Simulation summary

* intermetallic La3FeIn (space group P4mm): r²SCAN+rVV10 average volume per atom 29 Å³/atom